Simulation summary

Q: What does r2SCAN-D4//PBE0-D3(BJ) give for the gas-phase reaction In(Me-amd) + H2O → In(OH) + HMe-amd (Me-amd: N,N'-dimethylacetamidinato) (remark: not checked against measurements)?
A: The ΔH_298K for the reaction is 17.0 kJ mol⁻¹.

Q: What does ωB97M-V//ωB97X-D3(BJ) give for WOF4 + SiH2 → WO(SiH2F)F3 (insertion, gas phase) (remark: this method missed its lab check on transition metals' reaction enthalpies)?
A: The 298 K reaction enthalpy is -216.0 kJ mol⁻¹, the ΔG_rxn (100 °C, 1 bar) is -165.6 kJ mol⁻¹, the ΔG_rxn (200 °C, 1 bar) is -151.5 kJ mol⁻¹, the ΔG_rxn (300 °C, 1 bar) is -137.5 kJ mol⁻¹ and the ΔG_rxn (400 °C, 1 bar) is -123.5 kJ mol⁻¹.

Q: What does ωB97M-V//PBE0-D3(BJ) give for the gas-phase reaction Rh(EtCp)(chd) → Rh(cyclo[CH2CHCHCHCHCH]) + EtCpH (EtCpH: 1-ethylcyclopentadiene, chd: 1,3-cyclohexadiene) (remark: not checked against measurements; a ground state's spin is unsure)?
A: The ΔH_298K of reaction is 345.9 kJ mol⁻¹.

Task: estimate the CCSD(T)//PBE0-D3(BJ) result for the gas-phase reaction PBr3 + NH3 → PBr2(NH2) + HBr (remark: not checked against measurements).
Answer: ΔH_298K for the reaction 2.8 kJ mol⁻¹

Task: estimate the CCSD(T)//PBE0-D3(BJ) result for the gas-phase reaction CH3NHCH2CH2N(CH3)CH3 → CH3N(CH3)CH2CH2NCH2 + H2 (remark: not checked against measurements).
Answer: ΔH_298K of reaction 96.3 kJ mol⁻¹

Task: estimate the RPBE//PBE0-D3(BJ) result for the gas-phase reaction Pt(MeCp)(CH3)3 → Pt(MeCp)(CH2)(CH3) + CH4 (remark: not checked against measurements).
Answer: ΔH_298K of reaction 38.6 kJ mol⁻¹

Task: estimate the ωB97M-V//PBE0-D3(BJ) result for the gas-phase reaction RuO3 → RuO + O2 (remark: not checked against measurements; unsure, as CCSD(T) disagrees; spin-orbit coupling is treated only roughly).
Answer: ΔH_298K of reaction 385.6 kJ mol⁻¹

Q: What does rev-vdW-DF2//PBE0-D3(BJ) give for the gas-phase reaction CH3N(CH3)CCH → CH3NCCH + CH3?
A: The ΔH_298K of reaction is 262.4 kJ mol⁻¹.

Q: What does PW6B95-D3(BJ)//ωB97X-D3(BJ) give for the gas-phase ligand exchange NbBr5 + Si2H6 → NbHBr4 + SiH3SiH2Br (remark: not checked against measurements)?
A: The 298 K reaction enthalpy is 17.6 kJ mol⁻¹.

Q: What does r2SCAN-D4//PBE0-D3(BJ) give for the gas-phase reaction CoH(PF3)4 → Co(PF3)4 + H (remark: not checked against measurements)?
A: The ΔH_298K of reaction is 301.0 kJ mol⁻¹.

Task: estimate the r2SCAN-D4//PBE0-D3(BJ) result for the gas-phase reaction SiH3OC(CF3)(CHC(CF3)(O)) → SiH3OC(CF3)(CHCO) + CF3 (remark: not checked against measurements).
Answer: ΔH_298K of reaction 310.3 kJ mol⁻¹

Task: estimate the r2SCAN-D4//PBE0-D3(BJ) result for the gas-phase reaction PI3 + H2O → PI2(OH) + HI (remark: not checked against measurements).
Answer: ΔH_298K for the reaction 0.4 kJ mol⁻¹

Q: What does PW6B95-D3(BJ)//ωB97X-D3(BJ) give for the oxidative addition (OA) of gaseous H2O to gaseous Ir(acac)(CO) giving gaseous IrH(acac)(OH)(CO) (acac: acetylacetonate) (remark: the same calculation in ωB97M-V missed its lab check on transition metals' reaction enthalpies)?
A: The 298 K reaction enthalpy is -107.7 kJ mol⁻¹.

Q: What does ωB97M-V//ωB97X-D3(BJ) give for the gas-phase ligand-exchange reaction Ta(CH3)3Cl2 + BH3 → TaH(CH3)3Cl + BH2Cl (remark: not checked against measurements)?
A: The 298 K reaction enthalpy is 80.2 kJ mol⁻¹, the ΔG_rxn (100 °C, 1 bar) is 71.4 kJ mol⁻¹, the ΔG_rxn (200 °C, 1 bar) is 68.1 kJ mol⁻¹, the ΔG_rxn (300 °C, 1 bar) is 64.6 kJ mol⁻¹ and the ΔG_rxn (400 °C, 1 bar) is 61.0 kJ mol⁻¹.

Task: estimate the r2SCAN-D4//ωB97X-D3(BJ) result for MoO2Br2 + SiH2 → MoO2(SiH2Br)Br (insertion, gas phase) (remark: the same calculation in ωB97M-V missed its lab check on transition metals' reaction enthalpies; a species has a lower, rearranged form).
Answer: 298 K reaction enthalpy -207.9 kJ mol⁻¹

Task: estimate the optB88-vdW//PBE0-D3(BJ) result for the gas-phase reaction HiPr-amd → CH3CH(CH3)NHC(CH3)NCHCH3 + CH3 (HiPr-amd: N,N'-diisopropylacetamidine) (remark: not checked against measurements).
Answer: ΔH_298K of reaction 288.8 kJ mol⁻¹

Q: What does r2SCAN-D4//PBE0-D3(BJ) give for the gas-phase reaction Nb(NtBu)(NMe2)3 → Nb(NtBu)H(NMe2)2 + MeN=CH2 (remark: not checked against measurements)?
A: The ΔH_298K for the reaction is 187.0 kJ mol⁻¹.

Task: estimate the ωB97M-V//ωB97X-D3(BJ) result for ScCl3 + SiH2Cl2 → Sc(SiHCl2)Cl2 + HCl (silylation, gas phase) (remark: not checked against measurements).
Answer: 298 K reaction enthalpy 152.0 kJ mol⁻¹, ΔG_rxn (100 °C, 1 bar) 153.9 kJ mol⁻¹, ΔG_rxn (200 °C, 1 bar) 154.9 kJ mol⁻¹, ΔG_rxn (300 °C, 1 bar) 155.8 kJ mol⁻¹ and ΔG_rxn (400 °C, 1 bar) 156.7 kJ mol⁻¹

Task: estimate the ωB97M(2)//PBE0-D3(BJ) result for the gas-phase reaction Mo(EtCp)(CO)2(NO) + H2 → MoH(CO)2(NO) + EtCpH (remark: not checked against measurements).
Answer: ΔH_298K for the reaction 335.5 kJ mol⁻¹

Q: What does ωB97M-V//PBE0-D3(BJ) give for the gas-phase reaction V(OEt)4 + NH3 → V(NH2)(OEt)3 + EtOH (remark: not checked against measurements)?
A: The ΔH_298K for the reaction is 47.0 kJ mol⁻¹, the Gibbs energy change on reaction at 298 K and 1 bar is 40 kJ mol⁻¹, the Gibbs energy change on reaction at 500 K and 1 bar is 33 kJ mol⁻¹ and the Gibbs energy change on reaction at 700 K and 1 bar is 25 kJ mol⁻¹.

Q: What does r2SCAN-D4//ωB97X-D3(BJ) give for the bimolecular gas-phase abstraction step SiH3 + RuOF4 → SiH3F + RuOF3 (remark: the same calculation in ωB97M-V missed its lab check on transition metals' reaction enthalpies)?
A: The 298 K reaction enthalpy is -283.8 kJ mol⁻¹.

Q: What does ωB97M(2)//PBE0-D3(BJ) give for the gas-phase reaction MoOBr4 + NH3 → MoOBr3(NH2) + HBr (remark: not checked against measurements)?
A: The ΔH_298K for the reaction is 26.3 kJ mol⁻¹.

Q: What does CCSD(T)//PBE0-D3(BJ) give for the gas-phase reaction ZnH(iPr) → Zn + C3H8 (remark: not checked against measurements)?
A: The ΔH_298K for the reaction is -43.2 kJ mol⁻¹.

Task: estimate the CCSD(T)//ωB97X-D3(BJ) result for the gas-phase ligand-exchange reaction Zn(C2H5)2 + Si2H6 → ZnH(C2H5) + CH3CH2SiH2SiH3 (remark: not checked against measurements).
Answer: 298 K reaction enthalpy -11.9 kJ mol⁻¹